[LAK on r2SCAN geometries] 3C-SiC (F-43m) with B on 0.926% of the Si sites (4.5×10²⁰ cm⁻³), periodic array of neutral dopants, at the undoped r2SCAN lattice, no spin-orbit coupling (remark: not checked against measurements): E_VBM − EF of the pure host at equal hole concentration with a homogeneous compensating background charge = 0.068 eV
[rev-vdW-DF2] RuO2* → RuO* + O* on Ru(0001) precovered with 3.9 O/nm², A = 1.02 nm² (remark: this method missed its lab check on clean surfaces' barriers; the layer rearranges into a higher form than its reference, and a lower one may exist; any barrier to entering the layer is left out): transition-state energy referenced to the vapour-phase reactant = -3.85 eV